When Ti impurity at the (101̄2) symmetric tilt boundary with [12̄10] tilt axis in hexagonal close-packed Ru (0.69 nm² per solute atom) is calculated with r2SCAN meta-GGA (remark: this method missed its lab check), the segregation energy from a substitutional site in bulk Ru (negative if bound) (most stable site) is -0.38 eV. When a Zn atom (bonded to 5 O; 3.92 Å from the defect) at an O vacancy (charge +2; the missing O was bonded to 1 In and 3 Zn; nearest metals Zn at 2.0 Å, Zn at 2.0 Å, Zn at 2.3 Å, In at 2.7 Å and In at 3.3 Å) in amorphous InZnO_x (In/Zn = 2/1) is calculated with r2SCAN meta-GGA (remark: such values missed their lab check; a learned potential made the glass), the quadrupole coupling C_Q of ⁶⁷Zn is 8.1 MHz and the field-gradient asymmetry η is 0.45. We ran r2SCAN-D4//ωB97X-D3(BJ) on the gas-phase dissociative electron attachment e⁻ + MoOCl(OiPr) → MoO(OiPr) + Cl⁻ (remark: not checked against measurements) and found that its thermochemical threshold energy at 0 K is 0.82 eV. We ran scalar-relativistic MP2 on the N + Sn system (two neutral atoms in free space) (lowest-lying state found, central collision (b = 0), energy in the centre-of-mass frame) (remark: not checked against measurements) and found that its distance of closest approach (at 1 eV) is 1.511 Å, its distance of closest approach (at 3 eV) is 1.446 Å, its distance of closest approach (at 10 eV) is 1.313 Å, its distance of closest approach (at 30 eV) is 1.130 Å, its distance of closest approach (at 100 eV) is 0.881 Å and its distance of closest approach (at 300 eV) is 0.658 Å. We ran r2SCAN with HSE06 band edges + a polaron self-interaction correction on a Cl dopant on an O site in B-Nb₂O₅ (8f Wyckoff site, 2 Nb neighbours, mean distance 1.94 Å) (remark: this method missed its lab check on levels) and found that its zero phonon line (hole capture at charge 0) is 3.50 eV, its relaxation energy (hole capture at charge 0) is 0.58 eV, its mean phonon energy (hole capture at charge 0) is 81 meV, its lower bound on the Huang Rhys factor (hole capture at charge 0) is 7.1, its classical barrier to nonradiative capture (hole capture at charge 0) is 3.71 eV and its emission width at 300 K (hole capture at charge 0) is 0.53 eV. We ran HSE06 on r2SCAN geometries on an O atom (bonded to 2 In and 1 Ga; 3.06 Å from the defect) at interstitial H (charge +1; as a hydroxyl; nearest metals In at 2.6 Å, In at 2.6 Å, In at 2.9 Å, Ga at 3.1 Å and In at 3.1 Å) in low-density amorphous InGaZnO₄ (5.24 g/cm³) (remark: such values missed their lab check; a learned potential made the glass) and found that its quadrupole coupling C_Q of ¹⁷O is 4.42 MHz. When cyclo-CH(CH₂CH₃)CH₂CH₂CH₂CH₂/CoSi₂(110) (Co/Si termination) is calculated with detailed balance with unit sticking on optB88-vdW//rev-vdW-DF2 (remark: the same calculation in rev-vdW-DF2 missed its lab check on binding energies), the log10 of the desorption rate constant in s⁻¹ (200 °C) is 8.9, the log10 of the desorption rate constant in s⁻¹ (300 °C) is 10.3 and the log10 of the desorption rate constant in s⁻¹ (400 °C) is 11.3. When an isolated pair of neutral Cr and Cu atoms (lowest electronic state found) is calculated with scalar-relativistic r2SCAN, the energy of the next electron configuration found above the lowest (0.25 Å apart) is 0.09 eV, the energy of the next electron configuration found above the lowest (0.45 Å apart) is 0.79 eV, the energy of the next electron configuration found above the lowest (0.5 Å apart) is 0.01 eV, the energy of the next electron configuration found above the lowest (0.6 Å apart) is 0.21 eV, the energy of the next electron configuration found above the lowest (0.7 Å apart) is 0.35 eV and the energy of the next electron configuration found above the lowest (0.8 Å apart) is 0.86 eV.